DFT results

According to r2SCAN, Ba4Bi3O11 (Amm2) has a Fermi-level DOS including spin-orbit effects of 0.15 per eV per atom.